Task: estimate the r²SCAN result for La2Rh(11-20) (space group R-3m) (6.4 Å thin film).
Answer: ⟨dNN⟩ 2.736 Å, film thickness measured between the outermost atomic centers 4.126 Å and shortest nearest-neighbor distance 2.696 Å

Task: estimate the r²SCAN result for Ta4PtNi(101) (space group P4/mcc) (3.9 Å thin film).
Answer: ⟨dNN⟩ 2.545 Å, film thickness measured between the outermost atomic centers 2.288 Å and shortest nearest-neighbor distance 2.446 Å